{"formula": "InGaZnO4", "sg": "R3m", "case": "[0001] axis strained uniaxially by -2.4%", "xc": "GGA-PBEsol", "remark": "doubtful: the differences between the cells may be largely numerical noise or rounding", "electron effective mass [m_e]": 0.19, "observed": "unstrained InGaZnO4 (amorphous): electron mass = 0.34 m_e"}
{"formula": "chalcopyrite ZnGeP2", "sg": "I-42d", "case": "[001] axis strained uniaxially by +0.5%", "xc": "GGA-PBEsol", "electron effective mass [m_e]": 0.35}
{"formula": "ordered SrZr0.5Ti0.5O3", "sg": "I4/m", "xc": "r²SCAN", "remark": "doubtful", "electron effective mass [m_e]": 0.78}
{"formula": "ordered Ga0.5Sc0.5N", "sg": "P3m1", "xc": "GGA-PBEsol", "electron effective mass [m_e]": 0.42}
{"formula": "BiSb3Se3Te3", "sg": "R3m", "xc": "PBE+D3(BJ)", "remark": "doubtful: the gap is so narrow that the bands may be inverted", "electron effective mass [m_e]": 0.16}
{"formula": "ordered Sn0.2Si0.8C", "sg": "R3m", "case": "biaxially strained by +3% in the (0001) plane, cell otherwise fixed", "xc": "GFN1-xTB (tight binding)", "electron effective mass [m_e]": 0.66}
{"formula": "Y3CdAlS7", "sg": "P63", "case": "-0.75% biaxial strain parallel to (0001)", "xc": "GGA-PBE", "electron effective mass [m_e]": 0.56}
{"formula": "CsMgF3", "sg": "Pm-3m", "case": "[111] axis strained uniaxially by +3%", "xc": "GGA-PBE", "electron effective mass [m_e]": 0.44}
{"formula": "ordered MgSn0.5Si0.5O3", "sg": "Cm", "xc": "AM05", "electron effective mass [m_e]": 0.40}
{"formula": "PbGe3Se4", "sg": "Pm", "case": "biaxially strained by +3% in the (001) plane, cell otherwise fixed", "xc": "GLLB-SC", "remark": "doubtful", "electron effective mass [m_e]": 0.33}
{"formula": "Sc2SSeTe", "case": "2D form", "xc": "GGA-PBE", "electron effective mass [m_e]": 0.86}
{"formula": "ordered AlP0.5As0.5", "sg": "R3m", "case": "4 GPa", "xc": "GGA-PBE", "electron effective mass [m_e]": 0.32}
{"formula": "ScTaO4", "sg": "P-4m2", "case": "using the AlTaO4 cell parameters", "xc": "rev-vdW-DF2", "remark": "doubtful", "electron effective mass [m_e]": 0.69}
{"formula": "Sn2Pb3SSe4", "sg": "Cm", "xc": "r²SCAN", "remark": "doubtful: the gap is so narrow that the bands may be inverted", "electron effective mass [m_e]": 0.13}
{"formula": "ordered Ge2.5Si0.5N4", "sg": "Pm", "case": "10 GPa", "xc": "GGA-PBE", "electron effective mass [m_e]": 0.30}
{"formula": "MnGaS2I", "sg": "P2/m", "xc": "GGA-PBE", "electron effective mass [m_e]": 0.76}